Q: What does ωB97X-D3(BJ) give for gaseous IrO2Br⁺ (doublet, cation of: bromodioxoiridium)?
A: The centre-to-ligand Ir–O distance is 1.652 Å, the internuclear separation R(Ir–Br) is 2.265 Å, the Br–Ir–O angle is 114 deg and the O-Ir-O bond angle is 132 deg.

Q: What does PBE0-D3(BJ) give for gaseous Ir(hfac)3 (hfac: hexafluoroacetylacetonato)?
A: The central-atom-to-ligand Ir-O distance is 1.995 Å, the q(Ir) of the central atom, IAO is 1.30 e and the Q_Bader of the central Ir is 1.69 e.

Task: estimate the ωB97X-D3(BJ) result for gaseous IrOBr4 (name: tetrabromooxoiridium).
Answer: internuclear separation R(Ir–O) 1.677 Å, length of the shortest bond between central Ir and ligand Br 2.337 Å, maximum Ir–Br distance (central atom to ligand) 2.444 Å, narrowest Br–Ir–Br angle 88 deg, largest Br–Ir–Br bond angle 169 deg and minimum bond angle θ(Br–Ir–O) 95 deg

Task: estimate the ωB97X-D3(BJ) result for gaseous Ir(hfac)⁻ (doublet, anion of: (hexafluoroacetylacetonato)iridium).
Answer: centre-to-ligand Ir–O distance 1.990 Å and O-Ir-O bond angle 109 deg

Task: estimate the ωB97X-D3(BJ) result for gaseous IrOBr2⁻ (triplet, anion of: dibromooxoiridium).
Answer: internuclear separation R(Ir–O) 1.714 Å, centre-to-ligand Ir–Br distance 2.435 Å, Br-Ir-Br bond angle 150 deg and Br–Ir–O angle 105 deg

Task: estimate the ωB97X-D3(BJ) result for gaseous Ir(hfac)(cod) (name: (1,5-cyclooctadiene)(hexafluoroacetylacetonato)iridium).
Answer: centre-to-ligand Ir–O distance 2.074 Å, length of the shortest bond between central Ir and ligand C 2.084 Å, maximum Ir–C distance (central atom to ligand) 2.097 Å, O-Ir-O bond angle 90 deg and O-Ir-cod angle 135 degrees

Q: What does ωB97X-D3(BJ) give for the transition state of the gas-phase protolysis Ir(acac)(cod) + HCl → Ir(cod)Cl + Hacac (singlet path; Hacac: acetylacetone (enol), acac: acetylacetonate, cod: 1,5-cyclooctadiene)?
A: The d(Ir–O) of the breaking bond is 2.09 Å, the MBO of the breaking Ir–O bond is 0.57, the d(H–Cl) of the breaking bond is 1.50 Å, the MBO of the breaking H–Cl bond is 0.59, the bond-forming Ir···Cl distance is 2.74 Å and the Mayer bond index for the forming Ir-Cl bond is 0.33.

Task: estimate the ωB97X-D3(BJ) result for gaseous IrO2I (name: iododioxoiridium).
Answer: centre-to-ligand Ir–O distance 1.667 Å, internuclear separation R(Ir–I) 2.519 Å, I–Ir–O angle 109 deg and O-Ir-O bond angle 142 deg

Task: estimate the ωB97X-D3(BJ) result for Ir(acac)(CO)2 + SiCl4 → IrCl(CO)2 + SiCl3OC(CH3)(CHC(CH3)(O)) (ligand exchange, gas phase) (acac: acetylacetonate).
Answer: internuclear separation of the reacting Ir–O bond in the first reactant 2.04 Å, Mayer bond order of the reacting Ir-O bond in the first reactant 0.94, Ir Hirshfeld charge (first reactant) 0.09 e, separation between the Si and Cl atoms of the second reactant's reacting bond 2.02 Å, Mayer bond order in reactant 2 of the Si–Cl bond involved in the reaction 1.25 and q(Si) (Hirshfeld, second reactant) 0.34 e

Task: estimate the ωB97X-D3(BJ) result for the gas-phase protolysis Ir(acac)(CO)2 + HCl → IrCl(CO)2 + Hacac (Hacac: acetylacetone (enol), acac: acetylacetonate).
Answer: internuclear separation of the reacting Ir–O bond in the first reactant 2.04 Å, Mayer bond order of the reacting Ir-O bond in the first reactant 0.94, Ir Hirshfeld charge (first reactant) 0.09 e, separation between the H and Cl atoms of the second reactant's reacting bond 1.28 Å and Mayer bond order in reactant 2 of the H–Cl bond involved in the reaction 0.99

Q: What does ωB97X-D3(BJ) give for the transition state of the gas-phase silylation Ir(acac)(CO)2 + SiHCl3 → Ir(SiCl3)(CO)2 + Hacac (singlet path, step 1 of 2; Hacac: acetylacetone (enol), acac: acetylacetonate)?
A: The r_Ir–O (bond cleaved in the reaction) is 2.05 Å, the MBO of the Ir–O bond that breaks in the reaction is 0.85, the r_H–Si (bond cleaved in the reaction) is 1.58 Å, the MBO of the H–Si bond that breaks in the reaction is 0.72, the Ir-Si internuclear distance for the bond formed in going from reactants to products is 2.49 Å and the Mayer bond order of the Ir–Si bond formed in the reaction is 0.52.

Task: estimate the ωB97X-D3(BJ) result for gaseous IrO2⁺ (singlet, cation of: iridium dioxide).
Answer: centre-to-ligand Ir–O distance 1.653 Å and O-Ir-O bond angle 143 deg